formula & case & theory & remark & result \\
\hline
isolated neutral As–Rh diatomic system & lowest-energy electronic solution found, vs. two non-interacting atoms & scalar-relativistic LDA & not checked against measurements & interatomic potential energy U(r) at r = 0.3 Å 9213.0 eV; interatomic potential energy U(r) at r = 0.35 Å 6141.1 eV; interatomic potential energy U(r) at r = 0.4 Å 4286.8 eV; interatomic potential energy U(r) at r = 0.45 Å 3099.0 eV; interatomic potential energy U(r) at r = 0.5 Å 2210.1 eV; interatomic potential energy U(r) at r = 0.6 Å 1173.3 eV \\
an isolated pair of neutral Sc and La atoms & lowest electronic state found, relative to the separate atoms & scalar-relativistic LDA & not checked against measurements & interatomic potential energy U(r) at r = 1.3 Å 45.73 eV; interatomic potential energy U(r) at r = 1.4 Å 29.56 eV; interatomic potential energy U(r) at r = 1.5 Å 18.75 eV; interatomic potential energy U(r) at r = 1.6 Å 11.40 eV; interatomic potential energy U(r) at r = 1.8 Å 2.708 eV; interatomic potential energy U(r) at r = 2 Å -1.219 eV \\
an isolated pair of neutral Sr and Tc atoms & lowest electronic state found, relative to the separate atoms & scalar-relativistic Hartree-Fock & not checked against measurements & interatomic potential energy U(r) at r = 1.3 Å 54.90 eV; interatomic potential energy U(r) at r = 1.4 Å 36.56 eV; interatomic potential energy U(r) at r = 1.5 Å 24.73 eV; interatomic potential energy U(r) at r = 1.6 Å 17.14 eV; interatomic potential energy U(r) at r = 1.8 Å 8.690 eV; interatomic potential energy U(r) at r = 2 Å 4.979 eV \\
an isolated pair of neutral C and I atoms & lowest electronic state found, relative to the separate atoms & scalar-relativistic LDA & not checked against measurements & interatomic potential energy U(r) at r = 1.8 Å -3.643 eV; interatomic potential energy U(r) at r = 2 Å -4.152 eV \\
isolated neutral K–I diatomic system & lowest-energy electronic solution found, vs. two non-interacting atoms & scalar-relativistic MP2 & not checked against measurements & interatomic potential energy U(r) at r = 1.5 Å 31.06 eV; interatomic potential energy U(r) at r = 1.6 Å 22.26 eV; interatomic potential energy U(r) at r = 1.8 Å 10.85 eV; interatomic potential energy U(r) at r = 2 Å 4.134 eV; interatomic potential energy U(r) at r = 2.2 Å 0.269 eV; interatomic potential energy U(r) at r = 2.4 Å -1.846 eV \\
isolated neutral Ca–Ca diatomic system & lowest-energy electronic solution found, vs. two non-interacting atoms & scalar-relativistic PBE0 & not checked against measurements & interatomic potential energy U(r) at r = 0.5 Å 883.2 eV; interatomic potential energy U(r) at r = 0.6 Å 535.7 eV; interatomic potential energy U(r) at r = 0.7 Å 336.3 eV; interatomic potential energy U(r) at r = 0.8 Å 208.6 eV; interatomic potential energy U(r) at r = 0.9 Å 133.1 eV; interatomic potential energy U(r) at r = 1 Å 91.53 eV \\
isolated neutral Sb–Xe diatomic system & lowest-energy electronic solution found, vs. two non-interacting atoms & scalar-relativistic CCSD(T) & not checked against measurements & interatomic potential energy U(r) at r = 2.4 Å 3.033 eV; interatomic potential energy U(r) at r = 2.6 Å 2.030 eV; interatomic potential energy U(r) at r = 2.8 Å 1.483 eV; interatomic potential energy U(r) at r = 3 Å 0.850 eV; interatomic potential energy U(r) at r = 3.25 Å 0.408 eV; interatomic potential energy U(r) at r = 3.5 Å 0.183 eV \\
isolated neutral Fe–Rh diatomic system & lowest-energy electronic solution found, vs. two non-interacting atoms & scalar-relativistic MP2 & not checked against measurements & interatomic potential energy U(r) at r = 0.3 Å 7582.6 eV; interatomic potential energy U(r) at r = 0.35 Å 5088.9 eV; interatomic potential energy U(r) at r = 0.4 Å 3537.3 eV; interatomic potential energy U(r) at r = 0.45 Å 2526.6 eV; interatomic potential energy U(r) at r = 0.5 Å 1855.2 eV; interatomic potential energy U(r) at r = 0.6 Å 1005.4 eV \\
isolated neutral Mg–Mo diatomic system & lowest-energy electronic solution found, vs. two non-interacting atoms & scalar-relativistic r²SCAN & not checked against measurements & interatomic potential energy U(r) at r = 0.5 Å 1007.7 eV; interatomic potential energy U(r) at r = 0.6 Å 558.2 eV; interatomic potential energy U(r) at r = 0.7 Å 334.6 eV; interatomic potential energy U(r) at r = 0.8 Å 215.8 eV; interatomic potential energy U(r) at r = 0.9 Å 144.1 eV; interatomic potential energy U(r) at r = 1 Å 97.35 eV \\
isolated neutral Cd–Bi diatomic system & lowest-energy electronic solution found, vs. two non-interacting atoms & scalar-relativistic PBE0 & not checked against measurements; lacks spin-orbit coupling, which matters here & interatomic potential energy U(r) at r = 2 Å 5.013 eV; interatomic potential energy U(r) at r = 2.2 Å 2.021 eV; interatomic potential energy U(r) at r = 2.4 Å 0.773 eV; interatomic potential energy U(r) at r = 2.6 Å 0.158 eV; interatomic potential energy U(r) at r = 2.8 Å -0.143 eV \\
isolated neutral Zr–Lu diatomic system & lowest-energy electronic solution found, vs. two non-interacting atoms & scalar-relativistic ωB97M-V & not checked against measurements & interatomic potential energy U(r) at r = 1.4 Å 35.63 eV; interatomic potential energy U(r) at r = 1.5 Å 22.72 eV; interatomic potential energy U(r) at r = 1.6 Å 14.22 eV; interatomic potential energy U(r) at r = 1.8 Å 4.965 eV; interatomic potential energy U(r) at r = 2 Å 1.335 eV; interatomic potential energy U(r) at r = 2.2 Å -0.345 eV \\
isolated neutral Mg–Kr diatomic system & lowest-energy electronic solution found, vs. two non-interacting atoms & scalar-relativistic ωB97M-V & not checked against measurements & interatomic potential energy U(r) at r = 0.5 Å 907.9 eV; interatomic potential energy U(r) at r = 0.6 Å 530.5 eV; interatomic potential energy U(r) at r = 0.7 Å 313.4 eV; interatomic potential energy U(r) at r = 0.8 Å 194.5 eV; interatomic potential energy U(r) at r = 0.9 Å 128.0 eV; interatomic potential energy U(r) at r = 1 Å 88.37 eV \\
an isolated pair of neutral Sc and In atoms & lowest electronic state found, relative to the separate atoms & scalar-relativistic MP2 & not checked against measurements; less sure, as one determinant describes the pair poorly & interatomic potential energy U(r) at r = 2 Å 3.218 eV \\
isolated neutral O–Pd diatomic system & lowest-energy electronic solution found, vs. two non-interacting atoms & scalar-relativistic MP2 & not checked against measurements & interatomic potential energy U(r) at r = 1.3 Å 5.484 eV; interatomic potential energy U(r) at r = 1.4 Å 1.261 eV; interatomic potential energy U(r) at r = 1.5 Å -0.793 eV; interatomic potential energy U(r) at r = 1.6 Å -1.799 eV \\
isolated neutral Cr–Rh diatomic system & lowest-energy electronic solution found, vs. two non-interacting atoms & scalar-relativistic PBE0 & not checked against measurements & interatomic potential energy U(r) at r = 2 Å -1.026 eV \\
isolated neutral Ni–Re diatomic system & lowest-energy electronic solution found, vs. two non-interacting atoms & scalar-relativistic MP2 & not checked against measurements & interatomic potential energy U(r) at r = 0.35 Å 7472.3 eV; interatomic potential energy U(r) at r = 0.9 Å 236.9 eV \\